{"formula": "cubic OsPdSb", "sg": "F-43m, #216", "xc": "PBEsol", "E_f [eV per atom]": 0.3}
{"formula": "rhombohedral GaAl3AsSb3", "sg": "R3m, #160", "xc": "LDA", "remark": "doubtful: it includes the strain energy of another functional's geometry", "E_f [eV per atom]": -0.2}
{"formula": "hexagonal BaRuTe", "sg": "P-6m2, #187", "xc": "optB86b-vdW", "E_f [eV per atom]": -0.4}
{"formula": "BiGaSb2S6", "sg": "R3m", "xc": "LDA", "E_f [eV per atom]": -0.5}
{"formula": "hexagonal ScBC", "sg": "P63/mmc, #194", "xc": "PBEsol", "E_f [eV per atom]": -0.7}
{"formula": "orthorhombic ordered Sn0.75Si0.25O2", "sg": "Immm, #71", "xc": "PBEsol", "E_f [eV per atom]": -1.9}
{"formula": "hexagonal CuAl", "sg": "P6/mmm, #191", "xc": "r²SCAN", "E_f [eV per atom]": -0.2, "experimental value": "CuAl (η2, C2/m): formation enthalpy = -39.9 kJ/mol"}
{"formula": "tetragonal Ru4CuAl5", "sg": "P4/mmm, #123", "xc": "HSE06", "remark": "doubtful: it includes the strain energy of another functional's geometry", "E_f [eV per atom]": -0.8}
{"formula": "SnNi3Ge2", "sg": "P6/mmm", "xc": "r²SCAN", "E_f [eV per atom]": -0.2}
{"formula": "orthorhombic Fe2BiSbO8", "sg": "Immm, #71", "xc": "PBEsol", "remark": "not the ground state; doubtful", "E_f [eV per atom]": -1.2}
{"formula": "rhombohedral ordered Sc0.8Ga0.2N", "sg": "R-3m, #166", "xc": "PET-MAD-S 1.6 (machine-learned potential)", "E_f [eV per atom]": -1.8}
{"formula": "hexagonal InSnSb", "sg": "P63mc, #186", "xc": "LDA", "remark": "doubtful: it includes the strain energy of another functional's geometry", "E_f [eV per atom]": 0.0}
{"formula": "monoclinic Y2La2ON3", "sg": "Pm, #6", "xc": "PBEsol", "E_f [eV per atom]": -2.0}
{"formula": "Cu2Sn", "sg": "P4/nmm", "xc": "r²SCAN", "E_f [eV per atom]": 0.0}
{"formula": "tetragonal ordered Mg0.5Hg1.5La", "sg": "P4/mmm, #123", "xc": "PET-OMAD-S (machine-learned potential)", "E_f [eV per atom]": -0.6}
{"formula": "tetragonal Y6Mg2AlIn3", "sg": "I4mm, #107", "xc": "r2SCAN+SOC", "E_f [eV per atom]": -0.5}